Calculated properties

When the (Va_Al–F_O) defect complex in alpha-Al2O3 (#167) (charge-state-specific ground-state geometry) is calculated with hybrid DFT (HSE06) (remark: not checked against measurements), the relaxation volume (charge 0) is 4.0 Å³.
We ran r2SCAN+rVV10 on the etch step (*O)2SiF2 + HF(g) + HF(g) → (*O)SiF3 + *OH + HF(g) (HF breaking the Si-O back bond, with a second HF as the proton's relay) on α-quartz SiO2(0001) with 9.7 geminal silanols per nm² (1.44 nm² cell) and found that its length of the new Si-F bond in the product is 1.58 Å and its length of the new O-H bond in the product is 0.97 Å.
When an O atom (neighbours Zn at 1.97 Å (which has 4 O), Zn at 1.99 Å (5 O), Zn at 2.00 Å (4 O), Ga at 2.04 Å (5 O)) in amorphous In-Ga-Zn oxide (In:Ga:Zn = 3:1:2) (defect-free, quenched sample 2, 1 eV broadening, energy scale calibrated to ZnO's measured peak) is calculated with r2SCAN with a full core hole (remark: such values missed their lab check; a learned potential made the glass), the onset of the O K-edge absorption (where the cross-section reaches 0.25 Mb) is 532.31 eV, the centroid of the O K-edge absorption (over 528 to 548 eV) is 538.87 eV, the peak energy of the O K-edge absorption (1st of 3 peaks) is 534.6 eV, the peak energy of the O K-edge absorption (2nd of 3 peaks) is 536.9 eV and the peak energy of the O K-edge absorption (3rd of 3 peaks) is 546.6 eV.
We ran r2SCAN+rVV10 on an inhibitor layer of ethanol (bound by EtOH → C2H5O* + ½ H2) on bare (111) face of copper (surface cell area 1.48 nm²) (remark: this method missed its lab check on layers' densities and losses) and found that its saturation coverage (until sites run out or further molecules gain over 0.5 eV less than the first) is 4.7 molecules per nm².
We ran ωB97M-V//ωB97X-D3(BJ) on loss of Cl⁺ from gas-phase IrF2Cl⁺ leaving neutral IrF2 (remark: not checked against measurements; a ground state's spin is unsure) and found that its dissociation energy at 0 K is 4.88 eV.
When H interstitial near the interface of SiO2 and Si0.75Ge0.25(001) strained to Si (3.9 Å inside the Si0.75Ge0.25 from interface no. 2, bonded to 2 Si for the +1 charge state, to 1 Si for the -1 charge state) is calculated with hybrid DFT (HSE06) (remark: one site in one model), the net spin moment (charge state +1) is 0.00 μB, the length of the H atom's shortest bond, to Si (charge state +1) is 1.591 Å and the intrinsic atomic orbital (IAO) charge of the H atom (charge state +1) is -0.14 e.
We ran DFT (r2SCAN) on a Ga atom (neighbours O at 1.79, 1.89 and 1.96 Å; H at 1.61 Å; nearest metal Zn at 2.68 Å; 1.61 Å from the defect) at interstitial H (charge -1; as H on metal; nearest metals Ga at 1.6 Å, Zn at 1.7 Å, In at 2.9 Å, Zn at 3.0 Å and Zn at 3.5 Å) in amorphous-phase InGaZnO4 (remark: such values missed their lab check; a learned potential made the glass; usually not the lowest form at this charge; includes a lasting rearrangement of the glass; the sign means little, as η is near 1) and found that its quadrupole coupling C_Q of ⁷¹Ga is 26.2 MHz and its field-gradient asymmetry η is 0.90.
When Hf(NO3)4 adsorbed on amorphous MoO3 with 4.1 OH per nm² (a model of molybdenum's native oxide) (1.46 nm² cell) is calculated with transition-state theory on r2SCAN+rVV10 (remark: not checked against measurements; one patch of a glass that a learned potential made), the Arrhenius activation energy of molecular desorption (250 °C) is 1.15 eV, the log10 of the prefactor of molecular desorption in s⁻¹ (250 °C) is 19.7, the log10 of the rate constant of molecular desorption in s⁻¹ (150 °C) is 5.9, the log10 of the rate constant of molecular desorption in s⁻¹ (250 °C) is 8.6, the log10 of the rate constant of molecular desorption in s⁻¹ (350 °C) is 10.4 and the log10 of the rate constant of molecular desorption in s⁻¹ (450 °C) is 11.6.